Computed values

| crystal | space group | system | method | result |
|---|---|---|---|---|
| HgZn₄MgO₆ | C2, No. 5 | - | HSE06 | mean distance from Mg to its 6 nearest neighbours 2.140 Å; mean distance from Zn to its 6 nearest neighbours 2.170 Å |
| LaRa₂SbO₆ | R-3, No. 148 | - | PBEsol | static dielectric constant 25.7 |
| ordered Al₀.₂₅Ga₀.₇₅P | P3m1, No. 156 | shear strain of +5.4% between the [0001] and [1-100] directions | PBEsol | lowest optical phonon at the zone centre (negative if imaginary) 60.77 cm⁻¹ |
| Sc2RuZn2 | I4/mmm | - | PBEsol | bulk modulus 107 GPa |